Simulation summary

According to DD-r2SCANH with spin-orbit coupling, BiMg2O2(AsO4) (space group Cmcm) has an Eg^dir − Eg (DD-r2SCANH) of 0.00 eV. According to r2SCAN, GeO4Th (space group I41/amd) has an elongation of the equilibrium crystal habit of 1.56, a particle flatness (Wulff model) of 1, a proportion of the equilibrium particle surface occupied by the dominant facet type of 58 %, an area-averaged γ of the equilibrium crystal shape (ECS) of 1.035 J m⁻², a formation energy ΔEf for a 5 nm crystallite of -2.877 eV per atom and a Wadell sphericity of the Wulff polyhedron of 0.86. According to r2SCAN, a dilute Li dopant in Co2N (space group Pnnm) has a solution energy of Li on the Co site of -1.52 eV, an enthalpy of solution of Li substituting for Co at the solubility limit of -0.68 eV and a volume change per Li atom substituting for Co of 0.1 Å³. At the an estimate of Ce³⁺'s light (r2SCAN+U ΔSCF and a learned potential's force constants, scaled to measurement) level, Sr3B2S6 (space group C2/c) shows an estimated Ce³⁺ 5d→4f emission energy of 2.46 eV.